DFT results

We ran a learned potential, on slabs that it relaxed and DFT didn't on Zr2AgCd [P4/mmm] and found that its Wulff-averaged surface energy from slabs optimized by a machine learning interatomic potential without DFT relaxation is 1.76 J m-2, its relative area of the predominant {hkl} family on the equilibrium crystal shape (ECS), from MLIP-optimized slabs without DFT reoptimization is 36 %, its flatness of the Wulff construction from slabs optimized with a machine-learned interatomic potential and not with DFT is 1, its equilibrium crystal shape (ECS) elongation from MLFF-relaxed slabs without DFT relaxation is 1.03 and its Wulff particle sphericity Ψ (surface slabs relaxed by a machine-learning force field, not DFT) is 0.97.

When TaTc [Pm-3m] is calculated with a learned potential, on slabs that it relaxed and DFT didn't, the Wulff-averaged surface energy from slabs optimized by a machine learning interatomic potential without DFT relaxation is 3.89 J m-2, the relative area of the predominant {hkl} family on the equilibrium crystal shape (ECS), from MLIP-optimized slabs without DFT reoptimization is 46 %, the flatness of the Wulff construction from slabs optimized with a machine-learned interatomic potential and not with DFT is 1, the equilibrium crystal shape (ECS) elongation from MLFF-relaxed slabs without DFT relaxation is 1 and the Wulff particle sphericity Ψ (surface slabs relaxed by a machine-learning force field, not DFT) is 0.97.

We ran a learned potential, on slabs that it relaxed and DFT didn't on ScNb2Al4 [I4/mmm] and found that its Wulff-averaged surface energy from slabs optimized by a machine learning interatomic potential without DFT relaxation is 2.11 J m-2, its relative area of the predominant {hkl} family on the equilibrium crystal shape (ECS), from MLIP-optimized slabs without DFT reoptimization is 22 %, its flatness of the Wulff construction from slabs optimized with a machine-learned interatomic potential and not with DFT is 1.06, its equilibrium crystal shape (ECS) elongation from MLFF-relaxed slabs without DFT relaxation is 1 and its Wulff particle sphericity Ψ (surface slabs relaxed by a machine-learning force field, not DFT) is 0.98.

When RhTa3S6 [P6322] is calculated with a learned potential, on slabs that it relaxed and DFT didn't, the Wulff-averaged surface energy from slabs optimized by a machine learning interatomic potential without DFT relaxation is 1.34 J m-2, the relative area of the predominant {hkl} family on the equilibrium crystal shape (ECS), from MLIP-optimized slabs without DFT reoptimization is 23 %, the flatness of the Wulff construction from slabs optimized with a machine-learned interatomic potential and not with DFT is 1.6, the equilibrium crystal shape (ECS) elongation from MLFF-relaxed slabs without DFT relaxation is 1 and the Wulff particle sphericity Ψ (surface slabs relaxed by a machine-learning force field, not DFT) is 0.94.

When Ga2Te3 (gallium(III) telluride) [Cc] is calculated with a learned potential, on slabs that it relaxed and DFT didn't, the Wulff-averaged surface energy from slabs optimized by a machine learning interatomic potential without DFT relaxation is 0.52 J m-2, the relative area of the predominant {hkl} family on the equilibrium crystal shape (ECS), from MLIP-optimized slabs without DFT reoptimization is 19 %, the flatness of the Wulff construction from slabs optimized with a machine-learned interatomic potential and not with DFT is 1.13, the equilibrium crystal shape (ECS) elongation from MLFF-relaxed slabs without DFT relaxation is 1.08 and the Wulff particle sphericity Ψ (surface slabs relaxed by a machine-learning force field, not DFT) is 0.95.

We ran a learned potential, on slabs that it relaxed and DFT didn't on Bi2O2Te (bismuth oxytelluride) [I4/mmm] (face: (0 0 1)) and found that its Wulff-averaged surface energy from slabs optimized by a machine learning interatomic potential without DFT relaxation is 0.58 J m-2, its relative area of the predominant {hkl} family on the equilibrium crystal shape (ECS), from MLIP-optimized slabs without DFT reoptimization is 31 %, its flatness of the Wulff construction from slabs optimized with a machine-learned interatomic potential and not with DFT is 1.113, its equilibrium crystal shape (ECS) elongation from MLFF-relaxed slabs without DFT relaxation is 1, its Wulff particle sphericity Ψ (surface slabs relaxed by a machine-learning force field, not DFT) is 0.97 and its area fraction of {001} facets in the Wulff shape (MLIP-relaxed slabs, no DFT relaxation) is 3 %.

We ran a learned potential, on slabs that it relaxed and DFT didn't on Mo9O26 [P2/c] and found that its Wulff-averaged surface energy from slabs optimized by a machine learning interatomic potential without DFT relaxation is 0.59 J m-2, its relative area of the predominant {hkl} family on the equilibrium crystal shape (ECS), from MLIP-optimized slabs without DFT reoptimization is 46 %, its flatness of the Wulff construction from slabs optimized with a machine-learned interatomic potential and not with DFT is 2.06, its equilibrium crystal shape (ECS) elongation from MLFF-relaxed slabs without DFT relaxation is 1.1 and its Wulff particle sphericity Ψ (surface slabs relaxed by a machine-learning force field, not DFT) is 0.81.

We ran a learned potential, on slabs that it relaxed and DFT didn't on ReNi2 [Immm] and found that its Wulff-averaged surface energy from slabs optimized by a machine learning interatomic potential without DFT relaxation is 3.05 J m-2, its relative area of the predominant {hkl} family on the equilibrium crystal shape (ECS), from MLIP-optimized slabs without DFT reoptimization is 33 %, its flatness of the Wulff construction from slabs optimized with a machine-learned interatomic potential and not with DFT is 1, its equilibrium crystal shape (ECS) elongation from MLFF-relaxed slabs without DFT relaxation is 1.002 and its Wulff particle sphericity Ψ (surface slabs relaxed by a machine-learning force field, not DFT) is 0.95.

We ran a learned potential, on slabs that it relaxed and DFT didn't on NbV4Ni4P4 [I4/m] (face: (0 0 1)) and found that its Wulff-averaged surface energy from slabs optimized by a machine learning interatomic potential without DFT relaxation is 2.42 J m-2, its relative area of the predominant {hkl} family on the equilibrium crystal shape (ECS), from MLIP-optimized slabs without DFT reoptimization is 24 %, its flatness of the Wulff construction from slabs optimized with a machine-learned interatomic potential and not with DFT is 1.01, its equilibrium crystal shape (ECS) elongation from MLFF-relaxed slabs without DFT relaxation is 1, its Wulff particle sphericity Ψ (surface slabs relaxed by a machine-learning force field, not DFT) is 0.96 and its area fraction of {001} facets in the Wulff shape (MLIP-relaxed slabs, no DFT relaxation) is 2.4 %.

When CuGe2As3 [Cc] is calculated with a learned potential, on slabs that it relaxed and DFT didn't, the Wulff-averaged surface energy from slabs optimized by a machine learning interatomic potential without DFT relaxation is 0.865 J m-2, the relative area of the predominant {hkl} family on the equilibrium crystal shape (ECS), from MLIP-optimized slabs without DFT reoptimization is 20 %, the flatness of the Wulff construction from slabs optimized with a machine-learned interatomic potential and not with DFT is 1.03, the equilibrium crystal shape (ECS) elongation from MLFF-relaxed slabs without DFT relaxation is 1.04 and the Wulff particle sphericity Ψ (surface slabs relaxed by a machine-learning force field, not DFT) is 0.97.

When Hf5Ge4 [Pnma] is calculated with a learned potential, on slabs that it relaxed and DFT didn't, the Wulff-averaged surface energy from slabs optimized by a machine learning interatomic potential without DFT relaxation is 1.979 J m-2, the relative area of the predominant {hkl} family on the equilibrium crystal shape (ECS), from MLIP-optimized slabs without DFT reoptimization is 17 %, the flatness of the Wulff construction from slabs optimized with a machine-learned interatomic potential and not with DFT is 1.07, the equilibrium crystal shape (ECS) elongation from MLFF-relaxed slabs without DFT relaxation is 1 and the Wulff particle sphericity Ψ (surface slabs relaxed by a machine-learning force field, not DFT) is 0.97.

When Mn6Fe7 [C2/m] is calculated with a learned potential, on slabs that it relaxed and DFT didn't, the Wulff-averaged surface energy from slabs optimized by a machine learning interatomic potential without DFT relaxation is 2.451 J m-2, the relative area of the predominant {hkl} family on the equilibrium crystal shape (ECS), from MLIP-optimized slabs without DFT reoptimization is 11 %, the flatness of the Wulff construction from slabs optimized with a machine-learned interatomic potential and not with DFT is 1.02, the equilibrium crystal shape (ECS) elongation from MLFF-relaxed slabs without DFT relaxation is 1.01 and the Wulff particle sphericity Ψ (surface slabs relaxed by a machine-learning force field, not DFT) is 0.96.